Within RPBE, the BiRu4Zr3(100) surface (No. 123) (remark: on the ZrRu side of (100), nearest to Ru) is found to have an activation barrier Ea for dissociating gaseous N2 on the surface, calculated with the RPBE functional of 0.15 eV.
Within G0W0 with spin-orbit coupling, Tl3KCl4 (No. 229) is found to have a calculated energy gap of 3.4 eV.
MnAs2 (No. 205) was studied in DFT-r2SCAN, where its volume per atom equals 19 Å3/atom.
Ac6AsS5 (C2/m) was studied in DFT-r2SCAN, where its shear modulus G equals 38 GPa and its elastic modulus equals 98 GPa.
Within DFT-r2SCAN, Ga3BeCo8WTa3 (No. 221) is found to have a heat of formation of -0.3 eV per atom.
Ga3Ru2Mn (No. 5) was studied in DFT-r2SCAN, where its shear modulus G equals 52 GPa and its elastic modulus equals 143 GPa.
Within DFT-r2SCAN, KAcSiO4 (Pnma) is found to have a density of 5.78 g/cc, an E_compound − E_competing phases of -62 meV per atom and a cohesion energy of 6.12 eV per atom.
Within DFT-r2SCAN, FeSi23O47F (P1) is found to have a volume per atom of 13 Å3/atom.
Al26ZnAs26Te (No. 216) was studied in r2SCANh, where its heat of formation equals -0.6 eV per atom.
Al3SbP2 (No. 36) was studied in r2SCAN+rVV10, where its heat of formation equals -0.5 eV per atom.
CaN2 (No. 139) was studied in DFT-r2SCAN, where its density equals 2.92 g/cc, its E_compound − E_competing phases equals -71 meV per atom and its cohesion energy equals 4.53 eV per atom.
Within DFT-r2SCAN, Ti4N5 (No. 87) is found to have a heat of formation of -1.7 eV per atom.
Within r2SCAN+rVV10, CsTeO3F (No. 14) is found to have a density of 4.57 g/cc, an E_compound − E_competing phases of 8 meV per atom and a cohesion energy of 3.82 eV per atom.
Within DFT-r2SCAN, Ti3ScC3N (No. 160) is found to have a shear modulus G of 182 GPa and an elastic modulus of 439 GPa.
Within DFT-HSE06, MgBa2Se3 (No. 62) is found to have a calculated energy gap of 2.9 eV.
Within an optimally tuned hybrid (PBE-based), GaBe2PN4 (No. 121) is found to have a tuned short-range Fock exchange fraction α of 27.6 % and a quadratic spread of the Wannier function used to tune the functional of 1.31 Å².
Within DFT-r2SCAN, ZrO (No. 12) is found to have a shear modulus G of 86 GPa and an elastic modulus of 221 GPa.
Within r2SCAN+rVV10, vacancy-ordered double perovskite TiK2Cl6 is found to have a shear modulus G of 11 GPa and an elastic modulus of 27 GPa.
Within DFT-r2SCAN, Zr5CTe3 (No. 62) is found to have a volume per atom of 27 Å3/atom.
Within r2SCAN+rVV10, the RhEr2Si2B(001) surface (No. 70) is found to have a surface energy γ of 2.0 J/m^2.
Within DFT-r2SCAN, Ti2RhGaLi2O8 (No. 36) is found to have a density of 4.85 g/cc, an E_compound − E_competing phases of 42 meV per atom and a cohesion energy of 5.55 eV per atom.
Within DFT-r2SCAN, Cu4BiAg2O8 (No. 13) is found to have a net magnetic moment μ of 0.0 μB per atom.
Within DFT-HSE06, Sr6Te2O13 (No. 1) is found to have a calculated Eg^dir of 4.34 eV and a calculated band-gap energy (incl. SOC) of 4.26 eV.
Within r2SCAN+rVV10, ordered Hf0.5Ti1.5S3 (No. 148) is found to have a heat of formation of -1.7 eV per atom.